Computed values

Task: estimate the DFT (PBEsol) result for PtNiSi (F-43m).
Answer: formation energy -0.63 eV/atom

Task: estimate the TPSS result for BaTeO4 (I41/a).
Answer: electron effective mass 0.52 m_e